Calculated properties

monoclinic ZrO2 (No. 14), Zr_i defect, charge +1, spin 1/2, about C1 symmetry, nucleus: Zr with 7 O at 2.13 to 2.29 Å and 1 Zr at 2.76 Å, 2.76 Å from the atom with the most spin | DD-PBE0 on HSE06 geometries (remark: not checked against measurements) | quadrupole coupling eQVzz/h of ⁹¹Zr 25.8 MHz